Calculated properties

At the r²SCAN molecular dynamics level, the recoil ejection of H from the surface of initially clean W(110) with 10.6 H atoms added per nm² (kick along the outward normal to the H atom, which has 3 H-W bonds to the surface and is outermost, 0.85 nm² cell at 0 K) (remark: this method missed its lab check on differences between elements' cohesive energies; from the kinematics of one elastic head-on hit from behind, so not a sputtering threshold) shows an E$_{min}$ for He ions to deliver the threshold recoil of 5.23 eV, an E$_{min}$ for Ne ions to deliver the threshold recoil of 18.6 eV, an E$_{min}$ for Ar ions to deliver the threshold recoil of 35.0 eV, an E$_{min}$ for Kr ions to deliver the threshold recoil of 71.6 eV, an E$_{min}$ for Xe ions to deliver the threshold recoil of 111 eV and a critical electron-beam energy for recoil ejection of 1.54 keV.

At the HISS level, an O vacancy near the interface of ZrO2/SiO2 on Si(001) (2.3 Å into the amorphous SiO2 from interface 3, the second interface of SiO2 with ZrO2, at a site bonded to 2 Si) (remark: one site in one model; includes a wider rearrangement of the stack; not converged with the cell's size; the same calculation in HSE06 missed its lab check) shows a Fermi energy relative to the Si VBM at which charge states +2 and 0 are equally stable of 0.23 eV.

According to harmonic transition-state theory on RPBE//rev-vdW-DF2, CH$_{2}$OH(ads) → CH$_{2}$(ads) + OH(ads) on ZrSi$_{2}$(021) (Si termination, axis order c < a < b) has a log10(k$_{f}$/s⁻¹) at 200 °C of 3.1, a log10(k$_{f}$/s⁻¹) at 300 °C of 5.0, a log10(k$_{f}$/s⁻¹) at 400 °C of 6.3 and a log10 k$_{b}$ (s⁻¹ per site, unit coverages) at 300 °C of -6.3.

According to r2SCAN, an In atom (bonded to 5 O; 2.93 Å from the defect) at an O vacancy holding two H (charge 0; as two H on metals; the missing O was bonded to 2 In and 1 Zn; nearest metals Zn at 2.0 Å, In at 2.1 Å, Zn at 2.9 Å, In at 3.1 Å and Zn at 3.4 Å) in In-Ga-Zn oxide (amorphous, 2:1:2 metal atomic ratio) (remark: not checked against measurements; a learned potential made the glass; includes a lasting rearrangement of the glass; with the core hole its sign may differ) has a ΔE$_{B}$(In 1s, initial state) with respect to the pristine-film In average of 0.01 eV and an In 1s binding energy shift without final-state effects, relative to the same atom in the absence of the defect of -0.15 eV.